LiNbRuSi [F-43m] was studied in DFT-PBEsol, where its Hill-averaged Poisson ratio equals 0.288, its longitudinal sound velocity v$_{l}$ (polycrystalline) equals 6.725 km/s, its S-wave velocity of the polycrystalline material equals 3.671 km/s and its Θ$_{D}$ (elastic) equals 513.1 K.
KHgCl$_{3}$ [Pm-3m, No. 221] was studied in DFT-r2SCAN, where its Hill-averaged Poisson ratio equals 0.357, its longitudinal sound velocity v$_{l}$ (polycrystalline) equals 3.511 km/s, its S-wave velocity of the polycrystalline material equals 1.654 km/s and its Θ$_{D}$ (elastic) equals 179.9 K.
Within DFT-PBEsol, SbGaO$_{3}$ [Pm-3m, No. 221] is found to have a Hill-averaged Poisson ratio of 0.289, a longitudinal sound velocity v$_{l}$ (polycrystalline) of 6.664 km/s, a S-wave velocity of the polycrystalline material of 3.629 km/s and a Θ$_{D}$ (elastic) of 539.2 K.
Nb3Ir [Pm-3n] was studied in SOGGA, where its Hill-averaged Poisson ratio equals 0.300, its longitudinal sound velocity v$_{l}$ (polycrystalline) equals 5.800 km/s, its S-wave velocity of the polycrystalline material equals 3.101 km/s and its Θ$_{D}$ (elastic) equals 404.9 K. Experiment gives it a Debye temperature of 409 K (A15).